Computed values

Calculations on C10H14O4Pt (P-1) (+1% biaxial strain parallel to (001)) with r²SCAN+rVV10 yield a calculated energy band gap of 2.6 eV.

With HSE06@PBE, we obtain for ZnN2O6 (Pa-3) (-1.6% [110] uniaxial strain) a calculated energy band gap of 5.5 eV.

Measurements on Bi2S3 (Pnma) find a band gap of 1.3 eV (direct). Calculations on bismuth sulfide (P31c) with MN12-SX yield a calculated energy band gap of 1.8 eV.

With r²SCAN+rVV10, we obtain for PtYb (Pm-3m) (+2.4% biaxial strain parallel to (111)) (remark: 4f levels left out) a calculated energy band gap of 0.0 eV.

With DFT-HSE06, we obtain for Ba2PtNi3 (R-3m) (+2% uniaxial strain along [0001]) a calculated energy band gap of 0.0 eV.

With DFT (LDA), we obtain for PbGe9 (I-4m2) (+1% biaxial strain parallel to (100)) a calculated energy band gap of 0.0 eV.

Calculations on RuCu (Pm-3m) with optB86b-vdW yield a calculated energy band gap of 0.0 eV.

With PBEsol+SOC, we obtain for CuIrO4 (Cmmm) a calculated energy band gap of 0.0 eV.

With DFT (LDA), we obtain for C29H23OP (Cc) a calculated energy band gap of 3.4 eV.

Calculations on TiSnS2Se2 (C2/m) (+0.8% biaxial strain in the (100) plane) with DFT-r2SCAN yield a calculated energy band gap of 0.0 eV.

Calculations on In4AsPSb2 (I-4) (+2.25% shear strain between [001] and [110]) with HSE12s yield a calculated energy band gap of 0.5 eV.

Calculations on SnMo4V (Cmmm) (pressurized to 6 GPa) with DFT-PBEsol yield a calculated energy band gap of 0.0 eV.

Calculations on AlCu2 (I4/mmm) (at the lattice parameters of Ni2Al) with DFT-HSE06 yield a calculated energy band gap of 0.0 eV.

Calculations on CoTiSi (P-62m) (-4.5% biaxial (10-10) strain at constant perpendicular cell length) with TM yield a calculated energy band gap of 0.0 eV.

Measurements on unstrained Ni3Ga (Cu3Au type, Pm-3m) find a band gap of 0 eV (a metal, no gap). With HISS, we obtain for Ni3Ga (I4/mmm) (-0.75% uniaxial strain along [110]) a calculated energy band gap of 0.0 eV.

Calculations on In2B3N5 (I-4m2) with DFT-HSE06 yield a calculated energy band gap of 1.7 eV.